DFT results

r²SCAN+rVV10 with HSE06 band edges run on Ge3SeS2 (space group P21/m, #11), sulfur vacancy (V_S), site 2e at 0.73 0.25 0.95 (remark: further charges may be stable) finished: ZPL (h⁺ capture at q = -1) = 0.49 eV, lattice reorganization energy λ (h⁺ capture, initial q = -1) = 0.26 eV
r2SCAN run on monoclinic hafnia (space group P21/c, #14), magnesium-yttrium pair (Mg_Hf–Y_Hf) finished: ε(0/-) − Ev = 0.39 eV, ε(-/3-) − Ev = 0.75 eV
DD-RSH-CAM run on Ga2SiS (space group I-42d, #122), magnesium dopant on a gallium site (Mg_Ga) finished: ε(+/0) − Ev = 0.36 eV, Ec − ε(+/0) = 1.77 eV, ε(0/-) − Ev = 0.81 eV, Ec − ε(0/-) = 1.32 eV
r2SCAN run on Y3Mg2Ir2PtZn (space group Amm2), (001) surface, ending in half a plane of Zn over 2 Mg and, on the other side, ending in half a plane of Zn over 2 Y finished: surface energy averaged over both terminations = 1.27 J m-2, azimuthally averaged mean surface stress (tensile > 0) = 1.6 N/m
HSE06 run on monoclinic lanthanum tantalate, tantalum on the lanthanum site (Ta_La) (remark: further charges may be stable) finished: ε(2+/+) − Ev = 4.44 eV, Ec − ε(2+/+) = 0.58 eV
r²SCAN+rVV10 with HSE06 band edges run on Cd5TeS4 (space group I-4m2, #119), tellurium vacancy (V_Te) finished: ε(2+/0) − Ev = 0.62 eV, Ec − ε(2+/0) = 0.76 eV
r2SCAN run on LaY2Cu2Al7 (space group R-3m, #166), (0001) surface plane, LaCu2 termination above 3 Al and, on the other side, 3 Al termination above Y finished: surface energy averaged over both terminations = 1.45 J m-2, azimuthally averaged mean surface stress (tensile > 0) = 1.6 N/m
r²SCAN with HSE06 band edges run on Hg2P3Cl (space group C2/c), interstitial H, in the growth that favours it most finished: formation energy (charge +1, Fermi level at VBM) = 0.12 eV, formation energy (charge -1, Fermi level at VBM) = 3.09 eV
r²SCAN+U run on MnPO4 (space group Pnma), neutral O vacancy, site 8d at 0.17 0.55 0.25, O-rich finished: net magnetic moment change Δμ = 2 μB
r2SCAN run on LaPdAs2 (space group Cmcm, #63), (010) surface plane, As termination above La finished: direction-averaged surface stress (tensile positive) = 3.2 N/m
DD-RSH-CAM run on HgBeTe2 (space group I-42d, #122), hydrogen in an interstitial position (H_i) finished: ε(+/-) − Ev = 1.05 eV, Ec − ε(+/-) = 1.08 eV
r²SCAN with HSE06 band edges run on low-temperature monoclinic bismuth phosphate, lithium in an interstitial position (Li_i) (remark: further charges may be stable) finished: ε(+/0) − Ev = 4.61 eV, Ec − ε(+/0) = 0.72 eV